Simulation summary

We ran r2SCAN+rVV10 on InTeI [P21/c] and found that its 44 component of the elastic stiffness tensor in Voigt notation is 9.2 GPa, its 55 component of the elastic stiffness tensor in Voigt notation is 10.7 GPa, its 66 component of the elastic stiffness tensor in Voigt notation is 5.6 GPa, its 15 component of the elastic stiffness tensor in Voigt notation is -4.3 GPa, its 25 component of the elastic stiffness tensor in Voigt notation is -2.6 GPa and its 35 component of the elastic stiffness tensor in Voigt notation is -1.0 GPa.

We ran r2SCAN+rVV10 on CdMgTe2 [P3m1, trigonal] and found that its 11 component of the elastic stiffness tensor in Voigt notation is 58.6 GPa, its 12 component of the elastic stiffness tensor in Voigt notation is 33.9 GPa, its 13 component of the elastic stiffness tensor in Voigt notation is 27.6 GPa, its 33 component of the elastic stiffness tensor in Voigt notation is 66.7 GPa, its 44 component of the elastic stiffness tensor in Voigt notation is 10.8 GPa and its 14 component of the elastic stiffness tensor in Voigt notation is 0.0 GPa.

When rubidium monouranate [I4/mmm, tetragonal] is calculated with r2SCAN, the 11 component of the elastic stiffness tensor in Voigt notation is 158 GPa, the 12 component of the elastic stiffness tensor in Voigt notation is 26.3 GPa, the 13 component of the elastic stiffness tensor in Voigt notation is 27.2 GPa, the 33 component of the elastic stiffness tensor in Voigt notation is 79.3 GPa, the 44 component of the elastic stiffness tensor in Voigt notation is 12.0 GPa and the 66 component of the elastic stiffness tensor in Voigt notation is 35.4 GPa.

When InY2B2 [Cmmm, orthorhombic] is calculated with r2SCAN, the 11 component of the elastic stiffness tensor in Voigt notation is 243 GPa, the 12 component of the elastic stiffness tensor in Voigt notation is 42.4 GPa, the 13 component of the elastic stiffness tensor in Voigt notation is 25.4 GPa, the 22 component of the elastic stiffness tensor in Voigt notation is 102 GPa, the 23 component of the elastic stiffness tensor in Voigt notation is 60.5 GPa and the 33 component of the elastic stiffness tensor in Voigt notation is 153 GPa.